First-principles data

compound; symmetry; method; result; experimental value
niobium(IV) sulfide (NbS2); P42/mnm, No. 136; r2SCAN; "a 6.040 Å; c 3.358 Å; D_calc 4.257 g/cm^3; average nearest-neighbor distance 2.427 Å; average distance d_avg from Nb to the 6 nearest atoms 2.458 Å"; NbS2 (rhombohedral, R3m): density 4.4 g/cm³ (298 K)
TiMoGe4; F222, No. 22; r2SCAN; "a 4.895 Å; lattice parameter b 8.693 Å; c 8.730 Å; D_calc 7.765 g/cm^3; average nearest-neighbor distance 2.589 Å; minimum interatomic distance 2.572 Å"; -